| crystal | case | method | remark | result |
|---|---|---|---|---|
| amorphous InGaZnO4 of low density (5.53 g/cm³) | Zn atom (bonded to 4 O at 1.89 to 2.27 Å), defect-free, quenched sample 6 | LAK on r2SCAN geometries | such values missed their lab check; a learned potential made the glass | QCC C_Q for Zn-67 46.5 MHz |
| α-cristobalite SiO2(101) with 4.9 single silanols per nm² | reaction O-AlEt2* + NH3 → O-AlEt(NH2)* + C2H6 (co-reactant's ligand exchange; following O-H* + AlEt3 → O-AlEt2* + C2H6; the grafted Al is bonded to one O and one OH of the surface), 1.63 nm² cell | transition-state theory on RPBE//r2SCAN+rVV10 | r2SCAN+rVV10 missed its lab check on barriers | log10(k/s⁻¹) from the adsorbed state at 400 °C 6.0 |